DFT results

| compound | space group | theory | calculated energy difference ΔE (absorption onset minus band gap) [eV] | direct absorption onset at α = 10 μm⁻¹ [eV] | optical absorption coefficient for vertical transitions at a wavelength of 589 nm [per μm] | ideal PCE at 0.5 μm absorber thickness (direct transitions only) [%] |
|---|---|---|---|---|---|---|
| ClCuP$_{4}$Se$_{3}$ | P2$_{1}$/c, #14 | r²SCAN+rVV10 shifted to the HSE06 gap | 0.07 | 3.07 | 0.00 | 11.1 |